Calculated properties

Calculations on Al on Y's site next to Zr on Y's site in cubic Y2O3 (Ia-3) (charge +1, on the Y site with 6 O at 2.28 Å and the Y site with 6 O at 2.25 to 2.33 Å, atom: O with 1 Zr at 2.05 Å and 2 Y at 2.22 to 2.26 Å, 2.1 Å from the defect) with r2SCAN ΔSCF (remark: such values missed their lab check) yield an O 1s core-level shift relative to the perfect crystal of 0.07 eV, an O 1s BE shift due to initial-state effects, relative to the perfect lattice of 0.17 eV and a final-state term of the O 1s CLS (referenced to the defect-free bulk) of -0.10 eV.

With r2SCAN ΔSCF on HSE06 geometries, we obtain for an O atom (bonded to 2 Si at 1.65 to 1.66 Å with an angle of 131°; 0.7 Å from the defect's centre; 3.3 Å into the amorphous Si2N2O from the interface) at an N vacancy (charge 0; spin moment 1 μB; 2.7 Å into the amorphous Si2N2O from the interface) in a stack of Si2N2O/Si(001) interface (remark: atoms' shifts narrowly missed their lab check; one small model of the interface; the mean of any spin-split line; atoms move off their sites) an O 1s binding energy shift with respect to the same atom without the defect of 0.12 eV.

With LAK ΔSCF on r2SCAN geometries, we obtain for an O atom (of a hydroxyl; neighbours Ga at 1.87 Å (which has 4 O), Zn at 2.03 Å (4 O); H at 0.976 Å; 0.98 Å from the defect) at interstitial H (charge -1; as a hydroxyl; nearest metals Ga at 2.3 Å, Zn at 2.4 Å, Ga at 2.6 Å, Ga at 2.7 Å and Zn at 2.8 Å) in amorphous Ga-Zn-O with Ga:Zn = 1:2 (remark: a learned potential made the glass; it may ionize in a larger cell; metals trap two of the electrons, and in HSE06 such forms are almost never as stable as charge +1; without the cell's charged background, about 0.2 eV higher per unit of positive charge) an EB(O 1s) − ⟨EB(O 1s, defect-free film)⟩ of 1.32 eV.

Calculations on a pair made of Al substituting for Ga and Ca substituting for Ga in beta-Ga2O3 (charge -1, on the Ga site with 6 O at 1.94 to 2.07 Å, atom: O with 1 Ga at 1.80 Å, 1 Al at 1.82 Å and 1 Ca at 2.21 Å, 1.8 Å from the defect) with HSE06 ΔSCF on r2SCAN geometries (remark: such values missed their lab check) yield an O 1s core-level shift relative to the same site in the perfect crystal of -1.12 eV and a ΔEB(O 1s) relative to the perfect-crystal O site average of -1.35 eV.

With r2SCAN ΔSCF, we obtain for an O atom (neighbours In at 2.05 Å (which has 5 O), In at 2.07 Å (6 O), In at 2.13 Å (6 O); 3.35 Å from the defect) at an O vacancy holding one H (charge +1; as H on metal; the missing O was bonded to 2 In and 1 Ga; nearest metals Ga at 2.0 Å, In at 2.3 Å, In at 2.7 Å, Zn at 3.7 Å and Ga at 3.8 Å) in In-Ga-Zn oxide (amorphous, 10:1:1 metal atomic ratio) (remark: not checked against measurements; a learned potential made the glass; without the cell's charged background, about 0.2 eV higher per unit of positive charge) an EB(O 1s) − ⟨EB(O 1s, defect-free film)⟩ of -0.12 eV.

Calculations on an O atom (bonded to 1 Ga at 1.79 Å, 1 Zn at 1.95 Å and 1 In at 2.23 Å; 2.7 Å from the defect's centre; 5.0 Å into the amorphous InGaZnO4 from the interface) at an O vacancy (charge +2; 6.3 Å into the amorphous InGaZnO4 from the interface) in a stack of amorphous HfO2 on an amorphous InGaZnO4 substrate with r2SCAN ΔSCF on HSE06 geometries (remark: atoms' shifts narrowly missed their lab check; one small model of the interface; includes a wider rearrangement of the stack; atoms move off their sites) yield an O 1s binding energy shift with respect to the same atom without the defect of 0.18 eV.

Calculations on an O atom (neighbours Ga at 1.88 Å (which has 4 O), Zn at 1.93 Å (4 O), Zn at 2.09 Å (4 O), Zn at 2.10 Å (4 O); 1.54 Å from the defect) at an O vacancy (charge +2; the missing O was bonded to 1 Ga and 3 Zn; nearest metals Zn at 1.8 Å, Zn at 2.1 Å, Zn at 2.3 Å, Ga at 2.5 Å and Zn at 3.2 Å) in amorphous Ga-Zn-O with Ga:Zn = 1:5 with LAK ΔSCF on r2SCAN geometries (remark: not checked against measurements; a learned potential made the glass; without the cell's charged background, about 0.2 eV higher per unit of positive charge) yield an EB(O 1s) − ⟨EB(O 1s, defect-free film)⟩ of 0.64 eV.

With HSE06 ΔSCF, we obtain for an O atom (bonded to 4 In at 2.08 to 2.21 Å; 2.0 Å from the defect's centre; 3.8 Å into the amorphous In2O3 from the interface) at an O vacancy (charge +2; 2.6 Å into the amorphous In2O3 from the interface) in a stack of amorphous HfO2 on amorphous In2O3 (remark: atoms' shifts narrowly missed their lab check; one small model of the interface; includes a wider rearrangement of the stack) an O 1s binding energy shift with respect to the same atom without the defect of 0.94 eV.

With LAK ΔSCF on r2SCAN geometries, we obtain for an O atom (neighbours Ga at 1.84 Å (which has 4 O), Ga at 2.05 Å (5 O), In at 2.21 Å (6 O), In at 2.43 Å (6 O); 2.68 Å from the defect) at an O vacancy (charge 0; the missing O was bonded to 1 In and 2 Ga; nearest metals Ga at 1.5 Å, In at 2.1 Å, Ga at 2.1 Å, In at 3.0 Å and In at 3.5 Å) in amorphous In-Ga-O with In:Ga = 2:1 (remark: not checked against measurements; a learned potential made the glass) an EB(O 1s) − ⟨EB(O 1s, defect-free film)⟩ of 0.68 eV.

With PBEsol ΔSCF on r2SCAN+rVV10 geometries, we obtain for an O atom (in C11H10Co2O5; bonded to C, and to 3 W of the surface) of the adsorbed product of the step CCTBA → CO* + C11H10Co2O5* (CCTBA dissociates at its Co-C bond) on adsorbate-free W(110) (areal coverage of 0.88 per square nanometer) (remark: not checked against measurements; the product may have lower forms) a ΔEB(O 1s) + Φ(adsorbate-free surface), relative to gaseous Co2(CO)6(HC≡CtBu), O bonded to C of -2.32 eV.

With PBEsol ΔSCF on r2SCAN+rVV10 geometries, we obtain for an O atom (bonded to Mo, and to Ga of the surface) of intact adsorbed MoO2Cl2 on clean (110) surface of In0.5Ga0.5As (areal coverage of 0.69 per square nanometer) (remark: not checked against measurements; the alloy is an ordered stand-in; less sure, as electrons probably drifted into a level that the hole pulls down) a chemical shift ΔEb of the oxygen 1s binding energy relative to oxygen bonded to molybdenum in MoO2Cl2 vapour of -2.53 eV.

Calculations on an O atom (neighbours Ga at 1.86 Å (which has 4 O), Ga at 1.86 Å (5 O), Zn at 2.21 Å (4 O), Zn at 2.27 Å (5 O); 2.61 Å from the defect) at an O vacancy (charge +2; the missing O was bonded to 2 Ga and 1 Zn; nearest metals Zn at 1.5 Å, Ga at 2.1 Å, Ga at 2.9 Å, Zn at 3.1 Å and Ga at 3.3 Å) in amorphous Ga-Zn-O with Ga:Zn = 1:1 with LAK ΔSCF on r2SCAN geometries (remark: not checked against measurements; a learned potential made the glass; includes a lasting rearrangement of the glass; without the cell's charged background, about 0.2 eV higher per unit of positive charge) yield an EB(O 1s) − ⟨EB(O 1s, defect-free film)⟩ of 0.15 eV.

With r2SCAN ΔSCF on r2SCAN+rVV10 geometries, we obtain for an O atom (bonded to H and O; donating an H bond to N) of intact adsorbed H2O2 on bare β-Si3N4(0001) (coverage 0.67 per nm²) (remark: not checked against measurements; the surface is metastable, as it has a lower form; at best metastable, as a reacted form is lower; less sure, as electrons probably drifted into a level that the hole pulls down) an O 1s binding energy shift relative to the O atom bonded to H and O in gas-phase H2O2 of -2.70 eV and a final-state (screening) part of the O 1s shift relative to O bonded to H and O in gaseous H2O2 of -3.59 eV.

Calculations on an O atom (neighbours In at 2.12 Å (which has 5 O), In at 2.15 Å (6 O), In at 2.21 Å (3 O); 3.06 Å from the defect) at an O vacancy with one H 2.1 Å away (charge -1; as H on metal; the missing O was bonded to 2 In and 2 Zn; the metals nearest to the vacant site are In at 1.4 Å, Zn at 2.2 Å, Zn at 2.6 Å, Zn at 2.7 Å and In at 2.7 Å) in In-Ga-Zn oxide (amorphous, 5:1:6 metal atomic ratio) with HSE06 ΔSCF on r2SCAN geometries (remark: not checked against measurements; a learned potential made the glass; the structure isn't a minimum in HSE06; it may ionize in a larger cell; metals trap two of the electrons, and in HSE06 such forms are almost never as stable as charge +1; without the cell's charged background, about 0.2 eV higher per unit of positive charge) yield an EB(O 1s) − ⟨EB(O 1s, defect-free film)⟩ of -0.71 eV.

With PBEsol ΔSCF on HSE06 geometries, we obtain for an O atom (bonded to 2 Si at 1.61 to 1.65 Å with an angle of 143°; 4.2 Å from the defect's centre; 0.6 Å into the amorphous SiO2 from the Si0.75Ge0.25/SiO2 interface at the channel's upper face) at a Si vacancy with added H (charge -1; 2.6 Å into the Si0.75Ge0.25 from the Si0.75Ge0.25/SiO2 interface at the channel's upper face) in a stack of HfO2 with an interfacial layer of SiO2 on Si0.75Ge0.25(001) strained to match silicon (remark: atoms' shifts narrowly missed their lab check; one small model of the interface; the alloy is an ordered stand-in) an O 1s XPS peak shift on the binding-energy scale, measured from the mean position inside the defect-free amorphous SiO2 covering the top of the channel of -0.82 eV, an O 1s initial-state shift relative to the mean line in the amorphous SiO2 atop the channel, without the defect of -0.26 eV and a final-state effect on the O 1s core-level shift relative to the mean O 1s line of pristine amorphous SiO2 on the channel's upper face of -0.56 eV.

With PBEsol ΔSCF on HSE06 geometries, we obtain for an O atom (bonded to 2 Si at 1.62 Å with an angle of 170°; 5.0 Å into the amorphous SiO2 from the interface) in a stack of SiO2 on 3C-SiC(001) (remark: atoms' shifts narrowly missed their lab check; one small model of the interface) an oxygen 1s binding energy minus its average over the interior of the amorphous SiO2 layer of 0.16 eV, an initial-state component of the oxygen 1s chemical shift from the mean peak position inside the amorphous SiO2 of 0.18 eV and an electronic relaxation contribution to the O 1s BE shift from the average over interior oxygen atoms of the amorphous SiO2 of -0.02 eV.

With LAK ΔSCF on r2SCAN geometries, we obtain for an O atom (of a hydroxyl; neighbours Ga at 1.97 Å (which has 4 O), Ga at 1.97 Å (5 O); H at 0.983 Å; 0.98 Å from the defect) at interstitial H (charge +1; as a hydroxyl; nearest metals Ga at 2.4 Å, Ga at 2.4 Å, Ga at 2.7 Å, In at 3.1 Å and Ga at 3.1 Å) in In-Ga-Zn oxide (amorphous, 1:4:1 metal atomic ratio) (remark: a learned potential made the glass; without the cell's charged background, about 0.2 eV higher per unit of positive charge) an EB(O 1s) − ⟨EB(O 1s, defect-free film)⟩ of 1.65 eV.

With HSE06 ΔSCF on r2SCAN geometries, we obtain for an O atom (of a hydroxyl; neighbours Ga at 1.92 Å (which has 5 O), In at 2.12 Å (5 O); H at 0.968 Å; 0.97 Å from the defect) at an O vacancy holding two H (charge +2; as one H on metal and a hydroxyl; the missing O was bonded to 3 Ga; nearest metals Ga at 1.9 Å, Ga at 1.9 Å, Ga at 3.1 Å, Ga at 3.8 Å and Ga at 3.9 Å) in amorphous In-Ga-O with In:Ga = 1:5 (remark: a learned potential made the glass; without the cell's charged background, about 0.2 eV higher per unit of positive charge) an EB(O 1s) − ⟨EB(O 1s, defect-free film)⟩ of 1.97 eV.

With PBEsol ΔSCF on r2SCAN+rVV10 geometries, we obtain for an O atom (in O2; bonded to O; accepting an H bond from N) of reacted O3 (split into O2 (on Si) and H2NO (with NH2 from the slab, with no bond to the surface)) on amorphous Si2N2O with surface densities of 1.7 NH2, 3.4 OH and 3.4 NH per nm² (areal coverage of 0.85 per square nanometer) (remark: not checked against measurements; one small patch, and a learned potential made the glass; the surface is metastable, as it has a lower form; other products may be lower; less sure, as electrons probably drifted into a level that the hole pulls down) a ΔEB(O 1s) vs. gaseous O3 (O bonded to 2 O) of -10.10 eV.

Calculations on an O atom (bonded to 2 Hf at 1.91 to 1.97 Å with an angle of 122°; 2.3 Å from the defect's centre; 1.2 Å into the amorphous HfO2 from the interface) at an O vacancy (charge +2; 3.2 Å into the amorphous HfO2 from the interface) in a stack of 1L WS2 covered by amorphous HfO2 with PBEsol ΔSCF on HSE06+D3(BJ) geometries (remark: atoms' shifts narrowly missed their lab check; one small model of the interface) yield a ΔBE(O 1s) vs. the interior mean of defect-free amorphous HfO2 of -0.06 eV, an initial-state component of the O 1s binding-energy shift, referenced to the average peak position inside the pristine a-HfO2 of 0.14 eV and a total minus initial-state O 1s BE shift, both measured from the mean line inside the amorphous HfO2 with the defect absent of -0.20 eV.

Calculations on an O atom (neighbours Zn at 1.99 Å (which has 4 O), In at 2.11 Å (6 O), In at 2.12 Å (5 O); 3.23 Å from the defect) at an O vacancy (charge 0; the missing O was bonded to 3 In and 1 Zn; nearest metals In at 2.0 Å, In at 2.2 Å, In at 2.5 Å, Zn at 3.3 Å and In at 3.5 Å) in amorphous In-Zn-O with In:Zn = 5:1 with LAK ΔSCF on r2SCAN geometries (remark: not checked against measurements; a learned potential made the glass; it may ionize in a larger cell) yield an EB(O 1s) − ⟨EB(O 1s, defect-free film)⟩ of -0.09 eV.

Calculations on an O atom (in C5H7O2; bonded to C, and to In of the surface; one of 2 alike) of reacted acetylacetone (enol) (split into C5H7O2 (on In) and H (on O)) on fluorinated bixbyite-type In2O3(111) with 3.4 F atoms/nm² in bridge sites (areal coverage of 0.56 per square nanometer) with PBEsol ΔSCF on r2SCAN+rVV10 geometries (remark: not checked against measurements; other products may be lower) yield an O 1s XPS chemical shift from O bound to C in gas-phase acetylacetone (Hacac) of -0.42 eV.

Calculations on an O atom (neighbours In at 2.02 Å (which has 4 O), In at 2.09 Å (5 O), In at 2.16 Å (5 O); 2.61 Å from the defect) at an O vacancy (charge 0; the missing O was bonded to 1 In, 1 Ga and 1 Zn; nearest metals Zn at 1.6 Å, Ga at 1.6 Å, In at 2.2 Å, Ga at 3.2 Å and Ga at 3.7 Å) in In-Ga-Zn oxide (amorphous, 3:2:1 metal atomic ratio) with LAK ΔSCF on r2SCAN geometries (remark: not checked against measurements; a learned potential made the glass) yield an EB(O 1s) − ⟨EB(O 1s, defect-free film)⟩ of -0.18 eV.

Calculations on an O atom (neighbours Ga at 1.84 Å (which has 4 O), In at 2.16 Å (4 O), In at 2.19 Å (6 O), In at 2.44 Å (6 O); 2.66 Å from the defect) at an O vacancy (charge +2; the missing O was bonded to 2 In, 1 Ga and 1 Zn; nearest metals Zn at 2.3 Å, Ga at 2.3 Å, In at 2.4 Å, In at 2.4 Å and Zn at 3.7 Å) in InGaZnO4 quenched into the amorphous state at 3 K ps⁻¹ with LAK ΔSCF on r2SCAN geometries (remark: not checked against measurements; a learned potential made the glass; without the cell's charged background, about 0.2 eV higher per unit of positive charge) yield an EB(O 1s) − ⟨EB(O 1s, defect-free film)⟩ of 0.38 eV.